Task: estimate the r²SCAN result for cubic Ca3Rh4Si4 [I-43m, #217] (remark: metallic, and in good metals electrons carry most of the heat).
Answer: B/G ratio 2.38, P-wave velocity V_P 6.02 km s⁻¹, transverse elastic wave velocity v_t 3.13 km s⁻¹, average sound speed v_avg 3.50 km s⁻¹, Debye temperature 394 K and glass limit of κ_lat 0.98 W/(m K)

Task: estimate the r²SCAN result for rhombohedral Sr3CaAu6Sn4 [R-3m, #166] (remark: metallic, and in good metals electrons carry most of the heat).
Answer: B/G ratio 2.95, P-wave velocity V_P 2.99 km s⁻¹, transverse elastic wave velocity v_t 1.45 km s⁻¹, average sound speed v_avg 1.62 km s⁻¹, Debye temperature 166 K and glass limit of κ_lat 0.39 W/(m K)